Calculated properties

Crystal, Space group, Case, Functional, Remark, Result
Ti5NbCN5, No. 156, "neutral antisite N on the C sublattice, 48-atom supercell", r²SCAN+D3(BJ), -, "near-Fermi-level density of states (DOS, window half-width ≈ 0.4 eV) 0.373 states/eV per atom"
Cd3Zn3Se5Te, P3m1, "Au substituting for Zn (site 2 of 3), 1 in 12", r²SCAN+D3(BJ)-ATM, "doubtful: the moment doesn't fit the electron count, so bands are partly filled on this k-mesh", net magnetic moment of the simulation cell (spin only) 0.541 μB; maximum spin magnetic moment on a single atom 0.093 μB
CaY2Zn2(101) slab, No. 127, 11.8 Å thick film, r²SCAN+rVV10, doubtful: it includes the strain energy of another functional's geometry, surface energy per unit area 1.1 J m⁻²
rubidium calcium chloride(101) slab, No. 127, 8.7 Å thick film, HSE06, -, calculated band-gap energy 6.1 eV
Y7Ga3N2, P2/m, "Si substituting for Ga (12-fold site), 1 in 6", r2SCAN, -, substitution energy 0.2 eV
La6BiAs3Te2, No. 2, "neutral antisite Te on the As sublattice (site 2 of 2), 36-atom supercell", r2SCAN, -, mean outward relaxation of the nearest neighbours around the defect 0.140 Å; maximum displacement of a host atom from its unrelaxed position 0.157 Å
strontium zinc oxide, No. 152, -, rigid-ion Morse (force field), -, "second-order elastic constant C44 26.30 GPa; VRH Poisson's ratio 0.364; polycrystalline longitudinal sound velocity 4.932 km s⁻¹; speed of sound (shear waves, polycrystal) 2.278 km s⁻¹; elastic-constant Debye temperature T_D 306.6 K"
Li2MnBr4, No. 65, -, HSE06, -, calculated maximum bandgap in the neighbourhood of the Fermi energy 4.446 eV; calculated energy gap between occupied and unoccupied states 4.446 eV; maximum spin magnetic moment on a single atom 4.662 μB